DFT results

A (010) surface slab of Ti5In (thickness ≈ 12 Å, Zr substituted for the outermost Ti) was studied in r²SCAN, where its total magnetic moment per atom equals 0.06 μ_B/atom.
Within HSE12s, a (10-10) film of Fe6Co5Ni (about 10 Å thick ({211} on the underlying cubic axes), with Ru for the outermost Fe) (remark: doubtful: the cells may differ in a second way, such as a distortion that only some of them made, so their differences needn't come from the stated change) is found to have a total magnetic moment per atom of 2.37 μ_B/atom.
Within r2SCAN+rVV10, La2CoRhO6(11-20) (space group No. 148) (thickness t = 11.2 Å) is found to have a total magnetic moment per atom of 0.40 μ_B/atom.
Within mBEEF, the (100) surface of TlFeS2 (space group C2/m) (5.0 Å film) is found to have a total magnetic moment per atom of 0.75 μ_B/atom.